{"compound": "moncheite (PtTe2)", "system": "(11-20) surface, film thickness 8.1 Å", "method": "DFT (LDA)", "mean distance to the nearest neighbour [Å]": 2.583, "distance between the film's outermost nuclei [Å]": 5.959, "shortest distance between two atoms [Å]": 2.560}
{"compound": "(100) Ga2AlP3 surface", "space_group": "Imm2, orthorhombic", "system": "film thickness 11.7 Å", "method": "DFT-PBE", "mean distance to the nearest neighbour [Å]": 2.361, "distance between the film's outermost nuclei [Å]": 10.14, "shortest distance between two atoms [Å]": 2.339}
{"compound": "(001) AuGa surface", "space_group": "Pnma, orthorhombic", "system": "film thickness 6.3 Å", "method": "DFT-r2SCAN", "mean distance to the nearest neighbour [Å]": 2.582, "distance between the film's outermost nuclei [Å]": 5.043, "shortest distance between two atoms [Å]": 2.576}
{"compound": "(001) CrB-type BaPb surface", "system": "film thickness 12.0 Å", "method": "DFT-PBEsol", "mean distance to the nearest neighbour [Å]": 3.344, "distance between the film's outermost nuclei [Å]": 9.836, "shortest distance between two atoms [Å]": 3.014}
{"compound": "(110) MoCrB2 surface", "space_group": "I4_1md, tetragonal", "system": "film thickness 5.4 Å", "method": "DFT-PBE", "remark": "doubtful", "mean distance to the nearest neighbour [Å]": 1.990, "distance between the film's outermost nuclei [Å]": 4.324, "shortest distance between two atoms [Å]": 1.760}
{"compound": "TiIrO4", "space_group": "Cmmm", "system": "(100) surface, 9.5 Å film", "method": "DFT (LDA)", "mean distance to the nearest neighbour [Å]": 1.905, "distance between the film's outermost nuclei [Å]": 8.706, "shortest distance between two atoms [Å]": 1.829}
{"compound": "(11-20) Ga3P2As surface", "space_group": "P3m1, trigonal", "system": "film thickness 5.8 Å", "method": "DFT-PBEsol", "mean distance to the nearest neighbour [Å]": 2.356, "distance between the film's outermost nuclei [Å]": 4.536, "shortest distance between two atoms [Å]": 2.320}
{"compound": "(110) TaReSi4 surface", "space_group": "C2/m, monoclinic", "system": "film thickness 9.0 Å", "method": "DFT-PBE", "mean distance to the nearest neighbour [Å]": 2.543, "distance between the film's outermost nuclei [Å]": 7.770, "shortest distance between two atoms [Å]": 2.509}
{"compound": "(100) Pb5S2Se3 surface", "space_group": "I4/mmm, tetragonal", "system": "film thickness 8.5 Å", "method": "DFT-PBEsol", "mean distance to the nearest neighbour [Å]": 2.802, "distance between the film's outermost nuclei [Å]": 6.838, "shortest distance between two atoms [Å]": 2.737}
{"compound": "(110) zinc blende GaSb surface", "space_group": "F-43m, cubic", "system": "film thickness 17.6 Å", "method": "DFT-PBE", "mean distance to the nearest neighbour [Å]": 2.682, "distance between the film's outermost nuclei [Å]": 15.93, "shortest distance between two atoms [Å]": 2.662}
{"compound": "(100) MgHg3ZnTe5 surface", "space_group": "Imm2, orthorhombic", "system": "film thickness 4.5 Å", "method": "DFT-PBEsol", "mean distance to the nearest neighbour [Å]": 2.693, "distance between the film's outermost nuclei [Å]": 3.268, "shortest distance between two atoms [Å]": 2.568}
{"compound": "CaB6", "space_group": "Pm-3m", "system": "(110) surface, 8.8 Å film", "method": "DFT-r2SCAN", "mean distance to the nearest neighbour [Å]": 1.851, "distance between the film's outermost nuclei [Å]": 7.560, "shortest distance between two atoms [Å]": 1.636}